Computed values

The neutral Sn vacancy (V_Sn) (site 3 of 4) in Sn7CdO8 in No. 25 (32-atom supercell) was studied in rVV10, where its N(E) within ~0.4 eV of EF equals 0.148 states/eV per atom.

Substitutional O on the C site (O_C) (next to 1 Hf and 5 Ti) in Ti3Hf2C4 in No. 12 (1-in-12 replacement) was studied in DFT-HSE06, where its N(E) within ~0.4 eV of EF equals 0.238 states/eV per atom.

Within DFT-r2SCAN, ZrSi2 (zirconium disilicide) in No. 11 is found to have a N(E) within ~0.4 eV of EF of 0.267 states/eV per atom, an isotropic shear modulus μ (Hill approximation) of 99.35 GPa, an aggregate Young's modulus Y (VRH) of 237.4 GPa, a Poisson's ratio (Voigt–Reuss–Hill average) of 0.195, an isotropic aggregate VP of 7.335 km s⁻¹ and a vt (polycrystal) of 4.517 km s⁻¹. Experiment gives ZrSi2 (Cmcm) a Young's modulus of 268 GPa (293 K) and a Poisson's ratio of 0.22.

Within HSEsol, substitutional Ti on the vanadium site (Ti_V) in L12 Rh3V (with 12.5% titanium) is found to have a N(E) within ~0.4 eV of EF of 0.409 states/eV per atom.

IrO2 in P42/mnm was studied in DFT-PBEsol, where its N(E) within ~0.4 eV of EF equals 0.461 states/eV per atom.

Within DFT-PBEsol, W3Si5C8 in Cm is found to have a N(E) within ~0.4 eV of EF of 0.236 states/eV per atom.

Substitutional Tl on the In site (Tl_In) (site 3 of 4) in In5Pt in No. 12 (1-in-20 replacement) was studied in DFT-HSE06 (remark: doubtful), where its N(E) within ~0.4 eV of EF equals 0.206 states/eV per atom.

Substitutional Nb on the Mo site (Nb_Mo) (site 2 of 3) in PtMo2W in No. 38 (1-in-16 replacement) was studied in N12, where its N(E) within ~0.4 eV of EF equals 0.866 states/eV per atom.

Within HISS, Ir2TaTi in No. 123 is found to have a N(E) within ~0.4 eV of EF of 0.201 states/eV per atom.

AlInMg in No. 129 was studied in DFT-PBEsol (remark: doubtful), where its N(E) within ~0.4 eV of EF equals 0.476 states/eV per atom.

Substitutional Ni on the Ta site (Ni_Ta) in CoTa2 in No. 140 (1-in-16 replacement) was studied in DFT-r2SCAN, where its N(E) within ~0.4 eV of EF equals 0.842 states/eV per atom.

NbTa4TiC6 in No. 156 was studied in r2SCAN+rVV10, where its N(E) within ~0.4 eV of EF equals 0.309 states/eV per atom.

Within v2-sregTM, Ir2Sr4O9 in No. 164 is found to have a N(E) within ~0.4 eV of EF of 0.341 states/eV per atom, a spin polarisation of the electronic states near the Fermi level of -48.12 % and a max. atomic spin moment ms of 1.151 μB.

W3Mo in No. 225 was studied in DFT-PBEsol, where its N(E) within ~0.4 eV of EF equals 0.519 states/eV per atom, its isotropic shear modulus μ (Hill approximation) equals 149.1 GPa, its aggregate Young's modulus Y (VRH) equals 386.0 GPa, its mixing enthalpy (reference states: Mo and W, both in space group Im-3m) equals -4.612 meV atom⁻¹, its Poisson's ratio (Voigt–Reuss–Hill average) equals 0.294 and its isotropic aggregate VP equals 5.451 km s⁻¹.

The neutral Ti vacancy (V_Ti) in CdTi2C MAX phase (32-atom supercell) was studied in DFT-r2SCAN, where its N(E) within ~0.4 eV of EF equals 0.628 states/eV per atom.

Within BEEF-vdW, a neutral Cl-on-I antisite (site 1 of 2) in Ti2Cl3I3 in Amm2 (32-atom cell) is found to have a N(E) within ~0.4 eV of EF of 0.935 states/eV per atom, a spin polarisation of the electronic states near the Fermi level of 6.05 %, a total magnetic moment per cell of 0.373 μB and a max. atomic spin moment ms of 0.076 μB.